Q: What does DFT-r2SCAN give for 6H-Ba3ErRu2O9 (remark: 4f levels left out)?
A: The computed smallest direct band-gap energy Eg,dir is 0.80 eV.

Task: estimate the r2SCAN+rVV10 result for Cs4OCl2 (C2/m).
Answer: magnitude of the Cl quadrupole coupling constant 2.66 MHz and highest NQR transition frequency for Cl 1.34 MHz